| Crystal | System | Functional | Remark | Mean reaction energy (from zero up to this coverage) [eV] |
|---|---|---|---|---|
| O/Rh(111) with 1.3 O atoms nm⁻² adsorbed on the originally clean surface | reaction H2O(g) → O(surface) + H2(g), 0.75 nm² cell | RPBE//r²SCAN+rVV10 | r2SCAN+rVV10 missed its lab check; its electronic state is in doubt; r2SCAN+rVV10's magnetism here may be an artefact | 0.62 |
| GaN(0001), with three F for every four top Ga atoms, after replacing 1.0 N per nm² by 3 F each | reaction N(surface) + 3/2 F2(g) → 3 F(surface) + 1/2 N2(g), 1.05 nm² cell | HSE06//r²SCAN+rVV10 | not checked against measurements; a rebuilt layer, which a real surface needn't reach; the polar slab has an unscreened field | -9.99 |